Calculated properties

Formula & Case & Theory & Remark & C_Q (e²qQ/h) of ¹¹⁵In [MHz] & η$_{Q}$ \\
\hline
amorphous InGaZnO4 (cooled at 3 K/ps) & In atom (bonded to 6 O at 2.14 to 2.29 Å), defect-free, quenched sample 8 & r2SCAN & such values missed their lab check, which had only other elements; a learned potential made the glass & 135 & 0.51 \\